DFT results

monoclinic TiHfSSe2Te in #6, [001], [010] shear strain component = +2.25% | rev-vdW-DF2 | shear stress: 0.839 GPa
tetragonal InCuBa2O3S in #129, [110], [001] shear strain component = +4.5% | vdW-DF | shear stress: 1.823 GPa
rhombohedral BiBaO3 in #148, [0001], [11-20] shear strain component = +1.2% | DFT-r2SCAN | shear stress: 0.334 GPa
orthorhombic UO3 in #19, [100], [010] shear strain component = +5.4% | DFT-r2SCAN (remark: doubtful: two programs disagree under PBEsol) | shear stress: 4.979 GPa
trigonal Hf3VS4Te4 in #156, [11-20], [0001] shear strain component = +1.2% | r2SCAN+rVV10 | shear stress: 0.075 GPa
monoclinic Nb13LiO33 in #12, [100], [010] shear strain component = +0.75% | r2SCAN+D3(BJ) | shear stress: 0.119 GPa
orthorhombic CH4N2Se in #26, [100], [001] shear strain component = +5.4% | DFT (LDA) (remark: doubtful: the cell may not be fully relaxed) | shear stress: 0.059 GPa
cubic AlRu7 in #225, [110], [001] shear strain component = +4.5% | DFT-PBEsol | shear stress: 8.486 GPa
Na2SrBe2F8 in R-3m, +1.2% shear strain between [11-20] and [1-100] | DFT-PBEsol | shear stress: 0.204 GPa
Ta2MoO8 in Cmm2, +2.25% shear strain between [010] and [001] | PET-OMat-S (machine-learned potential) | shear stress: 1.156 GPa
monoclinic WO3 in #14, [010], [001] shear strain component = +1.5% | DFT-r2SCAN (remark: doubtful: the cells may differ in a second way, such as a distortion that only some of them made, so their differences needn't come from the stated change) | shear stress: 1.027 GPa
blue gold (In2Au), [001], [110] shear strain component = +5.4% | DFT-HSE06 | shear stress: 1.056 GPa